We ran GAM on K2H2TeS (Cm, No. 8) (remark: doubtful) and found that its mixing enthalpy with respect to P1 KHTe and P1 KHS is 10.49 meV per atom.